Simulation summary

With HSE06 hybrid DFT, we obtain for the (100) face of Ag4Zn2Ga5 in C2/m, monoclinic (thickness t = 9.5 Å) a calculated band-gap energy of 0.0 eV.
With HSE06 hybrid DFT, we obtain for the (110) face of LaNi3Zn2 in Cmcm, orthorhombic (thickness t = 6.1 Å) a calculated band-gap energy of 0.0 eV.
Calculations on a film, in (100) orientation, of YAl3O6 (about 10 Å thick, orientation given in the ordered crystal's axes, with lutetium in place of the outermost aluminum) with HISS yield a calculated band-gap energy of 1.9 eV.
With HISS+SOC, we obtain for the (010) face of HgZn4S3Se2 in Imm2, orthorhombic (thickness t = 7.9 Å) a calculated band-gap energy of 2.9 eV.
With HSE06 hybrid DFT, we obtain for BaWO4 in P21/m a calculated band-gap energy of 3.8 eV.
Calculations on the (100) face of LaAuGaAl2 in Imm2, orthorhombic (thickness t = 4.3 Å) with WC yield a calculated band-gap energy of 0.0 eV.
Calculations on a film, in (11-20) orientation, of Ta4SnC2P (roughly 8 angstroms thick, using the ordered phase's crystallographic axes) with HSE03 yield a calculated band-gap energy of 0.0 eV.
With HSE06 hybrid DFT, we obtain for a film, in (110) orientation, of MgY2Ag (approximately 10 Å thick) a calculated band-gap energy of 0.0 eV.
Calculations on Hg2SeTe in Fdd2, orthorhombic with LAK yield a calculated band-gap energy of 0.0 eV.
Calculations on the (001) face of wolframite InNbO4 (thickness t = 5.1 Å) with HSE06 hybrid DFT yield a calculated band-gap energy of 4.2 eV.
Calculations on Cd4HgSTe4 in R3m, rhombohedral with HSE06 hybrid DFT yield a calculated band-gap energy of 0.7 eV.
With HSE06 hybrid DFT, we obtain for the (10-10) face of Mg4IrRh3 in R-3m, rhombohedral (thickness t = 3.8 Å) a calculated band-gap energy of 0.0 eV.
With HSEsol, we obtain for the (110) face of Nb8Pt in I4/mmm, tetragonal (thickness t = 13.7 Å) a calculated band-gap energy of 0.0 eV.
With HSE06 hybrid DFT, we obtain for the (11-20) face of InBiTe2 in R-3m, rhombohedral (thickness t = 9.0 Å) a calculated band-gap energy of 0.6 eV.
With HISS, we obtain for the (001) face of Ni3Ge4 in C2/m, monoclinic (thickness t = 14.0 Å) a calculated band-gap energy of 0.0 eV.
Calculations on RaMg2S3 in Immm, orthorhombic with r²SCAN+D4 yield a calculated band-gap energy of 2.7 eV.
Calculations on the (100) face of YInSe3 in P2_1/m, monoclinic (thickness t = 7.0 Å) with HSE12 yield a calculated band-gap energy of 3.1 eV.
With HSE06 hybrid DFT, we obtain for the (10-10) face of TaAs in P6_3/mmc, hexagonal (thickness t = 8.7 Å) a calculated band-gap energy of 0.0 eV.
Calculations on the (110) surface of BaYNO in Pca21 (10.9 Å film) with HISS yield a calculated band-gap energy of 2.0 eV.
With optB88-vdW, we obtain for the (11-20) face of HgZn3Se4 in P3m1, trigonal (thickness t = 4.1 Å) a calculated band-gap energy of 2.6 eV.
With DFT-LDA, we obtain for Mg3Hf2ZrN6 in C2/m a calculated band-gap energy of 1.1 eV.
Calculations on SrAu3Sn3 in Pmmn, orthorhombic with HSE06 hybrid DFT yield a calculated band-gap energy of 0.0 eV.
With r2SCAN meta-GGA, we obtain for the (10-10) surface of TiCu2Al in P63/mmc (7.1 Å film) a calculated band-gap energy of 0.0 eV.
Calculations on the (010) face of CsHgFCl2 in P2_1/m, monoclinic (thickness t = 4.5 Å) with DFT-LDA (remark: doubtful: the cells may differ in a second way, such as a distortion that only some of them made, so their differences needn't come from the stated change) yield a calculated band-gap energy of 3.4 eV.
Calculations on Al2PAs in P21/m with HSEsol yield a calculated band-gap energy of 1.0 eV.
Calculations on the (100) surface of MnPdP in P4/nmm (7.3 Å film) with HSE12s yield a calculated band-gap energy of 0.0 eV.
With DFT-LDA, we obtain for the (100) face of LaPt2ZnSi in P4/nmm, tetragonal (thickness t = 8.4 Å) a calculated band-gap energy of 0.0 eV.
Calculations on YAgSTe in C2/m, monoclinic with HSE06 hybrid DFT yield a calculated band-gap energy of 2.2 eV.
With HISS, we obtain for a two-dimensional crystal of TeSe2 in C2, monoclinic (1-layer slab) a calculated band-gap energy of 2.9 eV.
Calculations on the (110) surface of MgPd5Ag4 in P4/mmm (8.9 Å film) with DFT (PBEsol) yield a calculated band-gap energy of 0.0 eV.
Calculations on a two-dimensional crystal of MoReSe4 in Pmmn, orthorhombic (4 layers thick) with HISS yield a calculated band-gap energy of 0.0 eV.
With HISS, we obtain for Hf2TiTe6 in R-3, rhombohedral a calculated band-gap energy of 0.0 eV.